Computed values

Formula; Case; Method; Remark; Position of the +1/0 charge transition level relative to the valence-band maximum of 4H-SiC [eV]
C dangling bond (backed by three Si, a C adatom over a second-layer C) near the interface of SiO2 on the polar faces of 4H-SiC; depth 0.4 Å in a-SiO2 from interface 1, on Si-face 4H-SiC (0001); HSE; "one site in one model; this method missed its lab check"; 2.48